First-principles data

MACE-MPA-0 (machine-learned potential) run on Ca₄Ga₂In₂NP₃ (space group I4mm, tetragonal) finished: volume = 22.9 Å³ per atom
r²SCAN+SOC run on In₂PtSc(100) surface (space group I4/mmm, tetragonal), t_film = 4.5 Å (remark: doubtful) finished: near-Fermi-level density of states (DOS, window half-width ≈ 0.2 eV) = 0.686 states/eV per atom
PBEsol run on delafossite CoO₂Pt, copper replacing platinum, on 1 of 7 sublattice sites finished: substitution energy = 0.17 eV
r2SCAN run on NiSi₃Sr(100) surface (space group I4mm, tetragonal), t_film = 10.4 Å finished: calculated E_g = 0.00 eV
PBEsol run on Sc4Cu4Al4In3Sn (space group Immm) finished: formation enthalpy = -0.33 eV per atom
HSE06 run on Cl₄GaOTa (space group C2, monoclinic), isolated sheet, 3-layer-thick film finished: electron affinity χ = 4.84 eV
HSE12s run on ordered Si₀.₅Ge₀.₂₅Sn₀.₂₅ (space group Pmm2, orthorhombic), neutral germanium vacancy defect (next to 4 Si), cell size N_atoms = 32 finished: near-Fermi-level density of states (DOS, window half-width ≈ 0.4 eV) = 0.141 states/eV per atom
WC run on Li3NbO4 (space group I-43m) (remark: doubtful: it includes the strain energy of another functional's geometry) finished: formation enthalpy = -2.49 eV per atom
HSE06+SOC run on Cl₅Rb₂STa (space group I4mm, tetragonal), antimony replacing sulfur, on 1 of 4 sublattice sites finished: calculated widest gap in the density of states around E_F = 1.144 eV, calculated energy gap between occupied and unoccupied states = 1.060 eV, net spin magnetic moment per cell = 1 μ_B, maximum site-projected spin moment = 0.523 μ_B, maximum magnitude of the site-projected orbital moment = 0.285 μ_B
r²SCAN+D3(BJ) run on ordered BaTe₀.₅Se₀.₅S (space group Pm, monoclinic) finished: D_calc = 4.739 g/cc, mean nearest-neighbour distance = 2.659 Å, average Se nearest-neighbor distance = 2.275 Å, average Te nearest-neighbor distance = 2.487 Å
HSE06 run on NiCu2Sn4 (space group C2/m), (001) surface, 15.4 Å film finished: near-Fermi-level density of states (DOS, window half-width ≈ 0.2 eV) = 0.313 states/eV per atom
HSE06 run on Al₂Ga₂NP₃ (space group P1, triclinic), neutral gallium antisite on the phosphorus site (site 3 of 3), cell size N_atoms = 32 finished: calculated widest gap in the density of states around E_F = 0.336 eV, calculated energy gap between occupied and unoccupied states = 0.336 eV
PET-OMat-S (machine-learned potential) run on C₂N₂Nb₃Zr (space group P4/mmm, tetragonal) (remark: without LO-TO splitting) finished: maximum zone-center phonon frequency (no LO-TO splitting) = 558 cm⁻¹
MACE-MPA-0 (machine-learned potential) run on In2GaP3 (space group Pmm2), As substituting for P (site 4 of 4), 1 in 12 finished: substitution energy = 0.04 eV
HSE06 run on Al₅Co₂NiRu₂, (112̄0) thin film, film thickness ~8 Å, plane indexed on the ordered lattice, Ga replacing the outermost Al atoms finished: calculated E_g = 0.00 eV
HSE06 run on Rh5Sn (space group Cmmm), (010) surface, 17.4 Å film finished: E_vac − E_F = 4.80 eV
RPA@r²SCAN run on CaIrRh₃Sr (space group R3m, rhombohedral) finished: mixing enthalpy with respect to R3̄m Ca₂IrRh₃ and R3̄m Sr₂IrRh₃ = 11.41 meV/atom
PBEsol run on AgCu₃Pt (space group I4mm, tetragonal), neutral copper vacancy defect (next to 9 Cu and 4 Pt), cell size N_atoms = 45 finished: near-Fermi-level density of states (DOS, window half-width ≈ 0.4 eV) = 0.394 states/eV per atom
PET-OMat-S (machine-learned potential) run on Ca₂Ir₃Si (space group R3̄m, rhombohedral), neutral iridium vacancy defect, 24-atom cell, μ_i = μ_i(pure element) finished: E_f = 1.10 eV
r2SCAN run on Mn3Ru3ZnP4 (space group P-6m2), As substituting for P (9-fold site), 1 in 12 finished: lattice parameter a = 7.181 Å, cell parameter along the c axis = 3.332 Å, ⟨d⟩ from the doped site to its 9 NNs = 2.541 Å, ΔV_atom/V_atom = 1.333 %
r²SCAN+rVV10 run on AlNi₄(001) surface (space group I4/m, tetragonal), t_film = 7.1 Å finished: calculated E_g = 0.00 eV
PBEsol run on B₂Fe₂N₃Y₃(100) surface (space group I4/mmm, tetragonal), t_film = 5.1 Å finished: mean nearest-neighbour distance = 1.901 Å, z_max − z_min of the slab's atomic positions = 3.385 Å, shortest nearest-neighbor distance = 1.380 Å
PBEsol run on NaLiTiF6 (space group P312) finished: average electronic part of the relative permittivity = 2.403, long-wavelength index of refraction (isotropic average) = 1.550, n_e − n_o = 0.020
HISS run on ZnGa2SnN4 (space group Pmm2), V substituting for Sn, 1 in 4 finished: calculated energy gap between occupied and unoccupied states = 2.125 eV, net spin magnetic moment per cell = 1 μ_B, maximum site-projected spin moment = 0.858 μ_B
HSE06 run on Cu₂Se₄SnZn (space group I4̄2m, tetragonal), rhodium replacing tin, on 1 of 4 sublattice sites finished: calculated widest gap in the density of states around E_F = 0.389 eV, calculated energy gap between occupied and unoccupied states = 0.000 eV; vs experimental value: undoped Cu2Se4SnZn (kesterite, I-4): band gap 1.05 eV (300 K, direct)
r2SCAN run on Ni₃PtSi₄ (space group Pm, monoclinic) finished: formation enthalpy = -0.53 eV per atom
r²SCAN+D3(BJ) run on ZnO (space group Pnma), (001) surface, 5.2 Å film finished: electron affinity χ = 3.56 eV; vs experimental value: ZnO (wurtzite, P63mc): electron affinity 4.35 eV
r2SCAN run on Hf2TaSSe5, sheet finished: E_vac − E_F = 4.94 eV
WC run on BiGa₃(0001) surface (space group P6₃/mmc, hexagonal), t_film = 11.5 Å (remark: doubtful) finished: near-Fermi-level density of states (DOS, window half-width ≈ 0.2 eV) = 0.464 states/eV per atom
r2SCAN run on NiYb(010) surface (space group Pnma, orthorhombic), t_film = 5.8 Å finished: E_vac − E_F = 3.20 eV
r²SCAN+D3(BJ)-ATM run on InN₈Sc₆Y (space group R3m, rhombohedral), neutral nitrogen vacancy defect (site 8 of 8), cell size N_atoms = 48 finished: calculated widest gap in the density of states around E_F = 0.455 eV, calculated energy gap between occupied and unoccupied states = 0.000 eV
PBEsol run on YAuSi (space group P31m), neutral Si vacancy (next to 6 Au and 3 Y), 27-atom cell finished: near-Fermi-level density of states (DOS, window half-width ≈ 0.4 eV) = 0.307 states/eV per atom